Computed values

| Crystal | Space group | Case | Theory | Calculated direct gap E_g,dir [eV] | experimental value |
|---|---|---|---|---|---|
| spinel CdIn₂O₄ | Fd3̄m | +1.5% uniaxial deformation along [110], cell otherwise fixed | PBE | 0.880 | - |
| AlN | - | under uniaxial strain of +2% in the [0001] direction | BLYP | 4.139 | unstrained AlN (wurtzite, P63mc): band gap = 6.2 eV (300 K, direct) |